* monoclinic ordered Co₃Al₂.₅Ga₁.₅ (Pm): HISS electronic density of states near the Fermi level (within about 0.4 eV) 0.432 states/eV per atom
* cubic In₅Sr (F4̄3m), Cd at the In position (6-fold site), substituted fraction x = 1/20: MS0 (remark: doubtful) electronic density of states near the Fermi level (within about 0.4 eV) 0.465 states/eV per atom
* tetragonal Ru₂LaBaGe₂ (P4mm), neutral vacant Ge site (site 1 of 2), 24-atom simulation cell: PBEsol (remark: doubtful: the average over energy may be far from the value at the Fermi level itself, and can even change the other way) electronic density of states near the Fermi level (within about 0.4 eV) 0.675 states/eV per atom
* rhombohedral Sn₄Ni₂Pd (R3̄m): HSE06 electronic density of states near the Fermi level (within about 0.4 eV) 0.292 states/eV per atom
* TaMoN (P4/nmm), Ca substituting for Ta, 1 in 8: TASK electronic density of states near the Fermi level (within about 0.4 eV) 0.230 states/eV per atom
* tetragonal GaPd₉Zr₂ (P4/mmm), Ta at the Zr position, substituted fraction x = 1/4: vdW-DF2 electronic density of states near the Fermi level (within about 0.4 eV) 0.204 states/eV per atom
* trigonal Ti₆N₂O (P3̄1m): vdW-DF electronic density of states near the Fermi level (within about 0.4 eV) 0.742 states/eV per atom
* orthorhombic SnInAgCuNi₂ (Amm2): LDA electronic density of states near the Fermi level (within about 0.4 eV) 0.481 states/eV per atom
* tetragonal CuLaBaO₄ (I4mm), neutral vacant Cu site, 35-atom simulation cell: HSE06 electronic density of states near the Fermi level (within about 0.4 eV) 0.165 states/eV per atom
* Ta2NbMoSe8 (P-6m2), Bi substituting for Ta, 16.7% Bi: optB88-vdW electronic density of states near the Fermi level (within about 0.4 eV) 0.489 states/eV per atom
* monoclinic ordered W₀.₅Mo₀.₅O₂ (C2/m): HSE12s electronic density of states near the Fermi level (within about 0.4 eV) 0.113 states/eV per atom
* tetragonal chromium mononitride (CrN) (I4/m), Co at the Cr position, substituted fraction x = 1/12: HSE06 (remark: doubtful: the cells may differ in a second way, such as a distortion that only some of them made, so their differences needn't come from the stated change) electronic density of states near the Fermi level (within about 0.4 eV) 0.310 states/eV per atom
* quadruple perovskite Cu₃Fe₄SrO₁₂ (Im3̄), Ag at the Cu position, substituted fraction x = 1/6: r²SCAN+rVV10 (remark: doubtful) electronic density of states near the Fermi level (within about 0.4 eV) 0.249 states/eV per atom, spin polarisation of the electronic states near the Fermi level 10.33 %, total spin magnetic moment of the cell 27.05 Bohr magnetons, largest local spin magnetic moment μ_spin 3.313 Bohr magnetons
* tetragonal Al₆AgCa (P4/mmm), Ge at the Al position (4-fold site), substituted fraction x = 1/24: HSE06 electronic density of states near the Fermi level (within about 0.4 eV) 0.221 states/eV per atom
* CeNi4B (P6/mmm): r²SCAN electronic density of states near the Fermi level (within about 0.4 eV) 1.131 states/eV per atom
* hexagonal Al₆FeSi₂ (P6̄2m), Ga at the Si position, substituted fraction x = 1/6: LDA electronic density of states near the Fermi level (within about 0.4 eV) 0.383 states/eV per atom
* monoclinic SnGeC₃Si₇ (Cm): r²SCAN electronic density of states near the Fermi level (within about 0.4 eV) 0.229 states/eV per atom
* trigonal niobium subcarbide (Nb₂C) (P3̄m1), Bi at the Nb position, substituted fraction x = 1/18: LDA electronic density of states near the Fermi level (within about 0.4 eV) 0.452 states/eV per atom
* orthorhombic AlZn₄Au₃Ca₂ (C222), Ag at the Zn position (site 1 of 3), substituted fraction x = 1/12: HSE06 electronic density of states near the Fermi level (within about 0.4 eV) 0.340 states/eV per atom
* tetragonal PdNb₂ (P4/nmm), Cu at the Pd position, substituted fraction x = 1/8: HSE12s electronic density of states near the Fermi level (within about 0.4 eV) 0.682 states/eV per atom
* rhombohedral Pt₃Sr (R3̄m), neutral vacant Sr site (20-fold site), 36-atom simulation cell: r²SCAN-L electronic density of states near the Fermi level (within about 0.4 eV) 0.606 states/eV per atom
* triclinic SnLa₆P₂Se₃ (P1̄), neutral interstitial Se, 36-atom simulation cell: HSE06 electronic density of states near the Fermi level (within about 0.4 eV) 0.290 states/eV per atom
* monoclinic ZrY₅N₆ (C2/m), B at the N position (site 1 of 2), substituted fraction x = 1/18: optPBE-vdW electronic density of states near the Fermi level (within about 0.4 eV) 0.150 states/eV per atom
* Ba2Zn4InGe3 (P-4m2), Si substituting for In, 1 in 4: PBEsol electronic density of states near the Fermi level (within about 0.4 eV) 0.275 states/eV per atom
* tetragonal Zn₂AgMgSe₄ (I4̄2m), neutral interstitial Ar, 32-atom simulation cell: PBEsol (remark: doubtful: the cells may differ in a second way, such as a distortion that only some of them made, so their differences needn't come from the stated change) electronic density of states near the Fermi level (within about 0.4 eV) 0.337 states/eV per atom
* orthorhombic TlHg₂WF₆ (Immm), Cl at the F position (site 1 of 2), substituted fraction x = 1/18: PBEsol electronic density of states near the Fermi level (within about 0.4 eV) 0.791 states/eV per atom
* cubic CuRhIrSi (F4̄3m), neutral Rh-on-Si antisite defect, 32-atom simulation cell: HSE06 electronic density of states near the Fermi level (within about 0.4 eV) 0.301 states/eV per atom
* NpS2 (P4/nmm), Sb substituting for S (5-fold site), 6.25% Sb: PBEsol electronic density of states near the Fermi level (within about 0.4 eV) 1.971 states/eV per atom, spin polarisation of the electronic states near the Fermi level 82.15 %, total spin magnetic moment of the cell 26.99 Bohr magnetons, largest local spin magnetic moment μ_spin 3.245 Bohr magnetons
* Ti3Ru (P4/mmm): MS1 electronic density of states near the Fermi level (within about 0.4 eV) 1.102 states/eV per atom
* hexagonal CoMnGe (P6₃/mmc), Pb at the Ge position, substituted fraction x = 1/12: PBEsol electronic density of states near the Fermi level (within about 0.4 eV) 0.794 states/eV per atom, spin polarisation of the electronic states near the Fermi level -11.76 %, total spin magnetic moment of the cell 35.64 Bohr magnetons, largest local spin magnetic moment μ_spin 2.643 Bohr magnetons
* Ga5AlN2As4 (Cm), Bi substituting for As (site 4 of 4), 1 in 12: PBEsol (remark: doubtful: it relaxed to a cell whose proportions differ from the given one's by over 8%) electronic density of states near the Fermi level (within about 0.4 eV) 0.062 states/eV per atom
* Sc7Te (Cmcm), Cl substituting for Te, 1 in 4: PBEsol (remark: doubtful: it relaxed to a cell whose proportions differ from the given one's by over 8%) electronic density of states near the Fermi level (within about 0.4 eV) 1.305 states/eV per atom